At the r2SCAN+D3(BJ) level, rhombohedral CuNa5Sb2 (R-3m) shows an atomic volume of 25.6 A^3/atom.
According to MS-B86bl, tetragonal Ag4Cu4Ge (I4/mmm) has a calculated electronic band gap of 0.00 eV.
According to r2SCAN meta-GGA, trigonal GaTaHfC (P-3m1) has an enthalpy of formation of -0.73 eV atom⁻¹.
According to r2SCAN+rVV10, K3MgCuBiO6 (C2) (remark: doubtful) has an electron band mass of 3.46 m_e.